Within rev-vdW-DF2, Al(CH3)2Cl adsorbed on Al-terminated RuAl(100) precovered with 5.6 Cl per nm² (supercell area of 1.07 nm²) (remark: this method missed its lab check on clean surfaces; the search may have missed a lower arrangement of the layer) is found to have an adsorption energy (negative if bound) of -1.74 eV and a change in adsorption energy from the clean surface (positive if weaker) of 0.03 eV.

Within r²SCAN+rVV10//rev-vdW-DF2, Al(Me-amd)Cl2 adsorbed on Al-terminated Ni2Al3(10-11) (Me-amd: N,N'-dimethylacetamidinate) (remark: the same calculation in rev-vdW-DF2 missed its lab check) is found to have an adsorption energy (negative if bound) of -2.88 eV and a formation energy (against Al(s), CH4(g), NH3(g), HCl(g) and H2(g)) of -1.48 eV.